DFT results

r2SCAN predicts that SnTiMg2O6 in R3, no. 146 (at 300 K) has a force from third-order IFCs as % of that from second-order IFCs at classical thermal displacements of 14, a four-phonon percentage of the total scattering rate of heat-carrying phonons of 3 and a coherence contribution to lattice thermal conductivity in percent of 4.
r²SCAN+rVV10 gives GdScBr6 in C2 (at 300 K) a force from third-order IFCs as % of that from second-order IFCs at classical thermal displacements of 21, a four-phonon percentage of the total scattering rate of heat-carrying phonons of 19 and a coherence contribution to lattice thermal conductivity in percent of 12.
r2SCAN predicts that ZnO in R3m, no. 160 (at 300 K) has a force from third-order IFCs as % of that from second-order IFCs at classical thermal displacements of 22, a four-phonon percentage of the total scattering rate of heat-carrying phonons of 16 and a coherence contribution to lattice thermal conductivity in percent of 1.
r²SCAN+U gives Mn4LiO8 in P212121, no. 19 (at 600 K) a force from third-order IFCs as % of that from second-order IFCs at classical thermal displacements of 20, a four-phonon percentage of the total scattering rate of heat-carrying phonons of 4 and a coherence contribution to lattice thermal conductivity in percent of 12.
r2SCAN gives Nb4SrO6 in P4/mmm, no. 123 (at 300 K) a force from third-order IFCs as % of that from second-order IFCs at classical thermal displacements of 14, a four-phonon percentage of the total scattering rate of heat-carrying phonons of 15 and a coherence contribution to lattice thermal conductivity in percent of 8.
r²SCAN+rVV10 predicts that SiS in Cmc21, no. 36 (at 600 K) has a force from third-order IFCs as % of that from second-order IFCs at classical thermal displacements of 21, a four-phonon percentage of the total scattering rate of heat-carrying phonons of 31 and a coherence contribution to lattice thermal conductivity in percent of 3.
r2SCAN predicts that 6H-RuBaO3 (at 300 K) has a force from third-order IFCs as % of that from second-order IFCs at classical thermal displacements of 18, a four-phonon percentage of the total scattering rate of heat-carrying phonons of 14 and a coherence contribution to lattice thermal conductivity in percent of 17.
r2SCAN predicts that Cu3BaO4 in Cmmm, no. 65 (at 300 K) has a force from third-order IFCs as % of that from second-order IFCs at classical thermal displacements of 20, a four-phonon percentage of the total scattering rate of heat-carrying phonons of 8 and a coherence contribution to lattice thermal conductivity in percent of 7.
r2SCAN gives orthorhombic ZrCaO3 in Pnma, no. 62 (at 600 K) a force from third-order IFCs as % of that from second-order IFCs at classical thermal displacements of 21, a four-phonon percentage of the total scattering rate of heat-carrying phonons of 22 and a coherence contribution to lattice thermal conductivity in percent of 36.
r²SCAN+U predicts that CoSb2O4 in P42/m (at 600 K) has a force from third-order IFCs as % of that from second-order IFCs at classical thermal displacements of 23, a four-phonon percentage of the total scattering rate of heat-carrying phonons of 33 and a coherence contribution to lattice thermal conductivity in percent of 35.
r2SCAN gives ordered Ga0.25Al0.75N in Cm, no. 8 (at 300 K) a force from third-order IFCs as % of that from second-order IFCs at classical thermal displacements of 13, a four-phonon percentage of the total scattering rate of heat-carrying phonons of 2 and a coherence contribution to lattice thermal conductivity in percent of 0.00.
r2SCAN predicts that Pd2B in Pnnm, no. 58 (at 300 K) has a force from third-order IFCs as % of that from second-order IFCs at classical thermal displacements of 20, a four-phonon percentage of the total scattering rate of heat-carrying phonons of 11 and a coherence contribution to lattice thermal conductivity in percent of 4.
r²SCAN+U gives CrTaO4 in I41md (at 300 K) a force from third-order IFCs as % of that from second-order IFCs at classical thermal displacements of 14, a four-phonon percentage of the total scattering rate of heat-carrying phonons of 4 and a coherence contribution to lattice thermal conductivity in percent of 3.
r²SCAN+rVV10 gives BiYS3 in P21/m, no. 11 (at 300 K) a force from third-order IFCs as % of that from second-order IFCs at classical thermal displacements of 19, a four-phonon percentage of the total scattering rate of heat-carrying phonons of 5 and a coherence contribution to lattice thermal conductivity in percent of 4.
r2SCAN gives half-Heusler PtScSb (at 300 K) a force from third-order IFCs as % of that from second-order IFCs at classical thermal displacements of 16, a four-phonon percentage of the total scattering rate of heat-carrying phonons of 4 and a coherence contribution to lattice thermal conductivity in percent of 1.
r2SCAN predicts that MgTiRhGa in F-43m (at 600 K) has a force from third-order IFCs as % of that from second-order IFCs at classical thermal displacements of 18, a four-phonon percentage of the total scattering rate of heat-carrying phonons of 12 and a coherence contribution to lattice thermal conductivity in percent of 8.
r2SCAN predicts that antiperovskite SnCa3O in Pm-3m, no. 221 (at 300 K) has a force from third-order IFCs as % of that from second-order IFCs at classical thermal displacements of 13, a four-phonon percentage of the total scattering rate of heat-carrying phonons of 10 and a coherence contribution to lattice thermal conductivity in percent of 4.
r²SCAN+rVV10 gives PbSe in Cm, no. 8 (at 300 K) a force from third-order IFCs as % of that from second-order IFCs at classical thermal displacements of 23, a four-phonon percentage of the total scattering rate of heat-carrying phonons of 12 and a coherence contribution to lattice thermal conductivity in percent of 11.
r2SCAN predicts that Cr5RbS8 in C2/m, no. 12 (at 600 K) has a force from third-order IFCs as % of that from second-order IFCs at classical thermal displacements of 23, a four-phonon percentage of the total scattering rate of heat-carrying phonons of 17 and a coherence contribution to lattice thermal conductivity in percent of 9.
r²SCAN+U+rVV10 gives VLiCl4 in P-1, no. 2 (at 300 K) a force from third-order IFCs as % of that from second-order IFCs at classical thermal displacements of 21, a four-phonon percentage of the total scattering rate of heat-carrying phonons of 9 and a coherence contribution to lattice thermal conductivity in percent of 6.
r2SCAN gives arsenopyrite-type RuSbS (at 600 K) a force from third-order IFCs as % of that from second-order IFCs at classical thermal displacements of 17, a four-phonon percentage of the total scattering rate of heat-carrying phonons of 4 and a coherence contribution to lattice thermal conductivity in percent of 1.
r2SCAN gives NbAs in I41md, no. 109 (at 300 K) a force from third-order IFCs as % of that from second-order IFCs at classical thermal displacements of 13, a four-phonon percentage of the total scattering rate of heat-carrying phonons of 8 and a coherence contribution to lattice thermal conductivity in percent of 0.00.
r²SCAN+rVV10 predicts that Ba2Zn2As3 in C2/m (at 300 K) has a force from third-order IFCs as % of that from second-order IFCs at classical thermal displacements of 22, a four-phonon percentage of the total scattering rate of heat-carrying phonons of 7 and a coherence contribution to lattice thermal conductivity in percent of 9.
r2SCAN gives Ca5SrS6 in C2/m, no. 12 (at 600 K) a force from third-order IFCs as % of that from second-order IFCs at classical thermal displacements of 24 and a four-phonon percentage of the total scattering rate of heat-carrying phonons of 16.
r2SCAN predicts that CaZrS3 in Pnma (at 600 K) has a force from third-order IFCs as % of that from second-order IFCs at classical thermal displacements of 24, a four-phonon percentage of the total scattering rate of heat-carrying phonons of 14 and a coherence contribution to lattice thermal conductivity in percent of 27.
r²SCAN+rVV10 predicts that AlPSe3S in P1 (at 600 K) has a force from third-order IFCs as % of that from second-order IFCs at classical thermal displacements of 23, a four-phonon percentage of the total scattering rate of heat-carrying phonons of 18 and a coherence contribution to lattice thermal conductivity in percent of 4.
r2SCAN predicts that apatite-type La3Ba2Si3O12F (at 300 K) has a force from third-order IFCs as % of that from second-order IFCs at classical thermal displacements of 14, a four-phonon percentage of the total scattering rate of heat-carrying phonons of 7 and a coherence contribution to lattice thermal conductivity in percent of 16.
r2SCAN gives Mn2Ca2O2SeS in Cm, no. 8 (at 300 K) a force from third-order IFCs as % of that from second-order IFCs at classical thermal displacements of 23, a four-phonon percentage of the total scattering rate of heat-carrying phonons of 10 and a coherence contribution to lattice thermal conductivity in percent of 3.
r²SCAN+rVV10 gives defect chalcopyrite Ga2HgTe4 (at 300 K) a force from third-order IFCs as % of that from second-order IFCs at classical thermal displacements of 20, a four-phonon percentage of the total scattering rate of heat-carrying phonons of 14 and a coherence contribution to lattice thermal conductivity in percent of 2.
r2SCAN gives AlRhFeZr in F-43m, no. 216 (at 600 K) a force from third-order IFCs as % of that from second-order IFCs at classical thermal displacements of 15, a four-phonon percentage of the total scattering rate of heat-carrying phonons of 8 and a coherence contribution to lattice thermal conductivity in percent of 1.
r2SCAN gives CuCdGaS3 in Cm (at 600 K) a force from third-order IFCs as % of that from second-order IFCs at classical thermal displacements of 29, a four-phonon percentage of the total scattering rate of heat-carrying phonons of 29 and a coherence contribution to lattice thermal conductivity in percent of 6.
r²SCAN+rVV10 gives Ba2CaAg2S4 in C2/m (at 300 K) a force from third-order IFCs as % of that from second-order IFCs at classical thermal displacements of 23, a four-phonon percentage of the total scattering rate of heat-carrying phonons of 17 and a coherence contribution to lattice thermal conductivity in percent of 14.